Calculated properties

* tetragonal FePt₂Ni (P4mm, tetragonal): GGA-PBEsol density of states within about 0.4 eV of the Fermi level 1.161 states/eV per atom, spin polarisation near the Fermi level -25.81 %, largest spin moment on one atom 2.853 μB
* hexagonal TiCu₂Al (P6₃/mmc, hexagonal): rev-vdW-DF2 density of states within about 0.4 eV of the Fermi level 0.469 states/eV per atom
* rhombohedral Ca₂Ir₃O₈ (R3̄m, rhombohedral), Ag_{Ca} center, substituted fraction x = 1/4: SG4 density of states within about 0.4 eV of the Fermi level 0.610 states/eV per atom
* PdSe (R3m), neutral Se vacancy, 30-atom cell: mBEEF density of states within about 0.4 eV of the Fermi level 0.467 states/eV per atom
* trigonal NaBa₃Ta₂O₉ (P3̄m1, trigonal): r2SCAN meta-GGA density of states within about 0.4 eV of the Fermi level 0.644 states/eV per atom
* Zr2Rh3Si (R-3m): HSE06 hybrid DFT density of states within about 0.4 eV of the Fermi level 0.446 states/eV per atom
* tetragonal Fe₇PtNi₆ (P4/mmm, tetragonal): GGA-PBEsol density of states within about 0.4 eV of the Fermi level 0.810 states/eV per atom, spin polarisation near the Fermi level -34.41 %, shear modulus (Hill average) 104.3 GPa, Young's modulus (Hill average) 269.5 GPa, elastic constant C11 408.4 GPa, elastic constant C12 69.85 GPa
* cubic Nb₆RhNi (Pm3̄, cubic), Nb_{Ni}⁰ center, 32-atom host supercell: r2SCAN meta-GGA density of states within about 0.4 eV of the Fermi level 0.874 states/eV per atom
* hexagonal CoPd₃ (P6₃/mmc, hexagonal): r2SCAN-L density of states within about 0.4 eV of the Fermi level 1.197 states/eV per atom, spin polarisation near the Fermi level -61.02 %, largest spin moment on one atom 2.133 μB; vs measured: CoPd3 (phase not stated): ordered moment 2 μB (for Co, neutron diffraction)
* rhombohedral Ti₅Al₂C₂N (R3̄m, rhombohedral), Sn_{Ti} center (next to 3 C), substituted fraction x = 1/20: HISS density of states within about 0.4 eV of the Fermi level 0.272 states/eV per atom
* NiSe (P-3m1): HSE06 hybrid DFT density of states within about 0.4 eV of the Fermi level 0.579 states/eV per atom
* tetragonal NiCu₅In₂ (P4/mmm, tetragonal): GGA-PBEsol density of states within about 0.4 eV of the Fermi level 0.390 states/eV per atom
* orthorhombic Y₂Pt₃PdGe₄ (C222, orthorhombic), Cu_{Pt} center (4-fold site), substituted fraction x = 1/9: r2SCAN meta-GGA density of states within about 0.4 eV of the Fermi level 0.425 states/eV per atom
* tetragonal Sr₃Ni₄Sb₄ (I4̄2m, tetragonal): GGA-PBEsol density of states within about 0.4 eV of the Fermi level 0.659 states/eV per atom
* tetragonal WGeSi (I4mm, tetragonal): GGA-PBEsol (remark: doubtful: it relaxed to a cell whose proportions differ from the given one's by over 8%) density of states within about 0.4 eV of the Fermi level 0.206 states/eV per atom
* orthorhombic La₅Rh₂Au (Fmmm, orthorhombic): GGA-PBEsol density of states within about 0.4 eV of the Fermi level 1.088 states/eV per atom
* cubic PbSO (P2₁3, cubic): MS2 (remark: doubtful: the average over energy may be far from the value at the Fermi level itself, and can even change the other way) density of states within about 0.4 eV of the Fermi level 0.616 states/eV per atom
* rhombohedral PtTe (R3̄m, rhombohedral), Mo_{Pt} center, substituted fraction x = 1/14: rVV10 density of states within about 0.4 eV of the Fermi level 0.525 states/eV per atom
* HfZrGe2 (R-3m): SCAN+rVV10 density of states within about 0.4 eV of the Fermi level 0.258 states/eV per atom
* orthorhombic RuWO₅ (Amm2, orthorhombic): AM05 density of states within about 0.4 eV of the Fermi level 0.252 states/eV per atom
* Sc3Ir2In3 (P-62m), neutral Sc-on-Ir antisite, 24-atom cell: DFT-LDA density of states within about 0.4 eV of the Fermi level 0.616 states/eV per atom
* hexagonal ScPtSn (P6̄2m, hexagonal): LDA (VWN) density of states within about 0.4 eV of the Fermi level 0.364 states/eV per atom
* monoclinic Si₈C₂Sn₃Ge₃ (C2, monoclinic): GGA-PBEsol density of states within about 0.4 eV of the Fermi level 0.144 states/eV per atom, energy of mixing from Si4CGe3 and Si4CSn3 in the Pmm2 structure 18.12 meV/atom
* ScAu (Pm-3m), Y substituting for Sc, 1 in 16: r2SCAN meta-GGA density of states within about 0.4 eV of the Fermi level 0.700 states/eV per atom